tetragonal BeLiP (space group P4/nmm) | the RPA on formation and cohesion (on r2SCAN's orbitals) | cohesive energy by the RPA: 3.35 eV per atom | formation energy by the RPA: -0.69 eV per atom
tetragonal Ru2TiHf (space group P4/mmm) | the RPA on formation and cohesion (on r2SCAN's orbitals) | cohesive energy by the RPA: 6.80 eV per atom
trigonal In2Bi2Te5 (space group P-3m1) | the RPA on formation and cohesion (on r2SCAN's orbitals) | cohesive energy by the RPA: 2.57 eV per atom
skutterudite CoP3 | the RPA on formation and cohesion (on r2SCAN's orbitals) | cohesive energy by the RPA: 4.04 eV per atom
L12 Rh3Hf | the RPA on formation and cohesion (on r2SCAN's orbitals) | cohesive energy by the RPA: 6.58 eV per atom | formation energy by the RPA: -0.75 eV per atom
CsCl-type PdMg | the RPA on formation and cohesion (on r2SCAN's orbitals) | cohesive energy by the RPA: 3.21 eV per atom | formation energy by the RPA: -0.74 eV per atom
AlTi3C2 MAX phase | the RPA on formation and cohesion (on r2SCAN's orbitals) | cohesive energy by the RPA: 6.03 eV per atom
Y3AlN2 (space group P63/mmc) | the RPA on formation and cohesion (on r2SCAN's orbitals) | cohesive energy by the RPA: 5.62 eV per atom | formation energy by the RPA: -1.35 eV per atom
hexagonal InTi2N (space group P6_3/mmc) | the RPA on formation and cohesion (on r2SCAN's orbitals) | cohesive energy by the RPA: 5.20 eV per atom
CaNiIn5 (space group P4/mmm) | the RPA on formation and cohesion (on r2SCAN's orbitals) | cohesive energy by the RPA: 2.84 eV per atom
hexagonal TaLiO2 (space group P6_3/mmc) | the RPA on formation and cohesion (on r2SCAN's orbitals) | cohesive energy by the RPA: 6.18 eV per atom | formation energy by the RPA: -2.574 eV per atom
NH3 (space group P213) | the RPA on formation and cohesion (on r2SCAN's orbitals) | cohesive energy by the RPA: 3.19 eV per atom | formation energy by the RPA: -0.25 eV per atom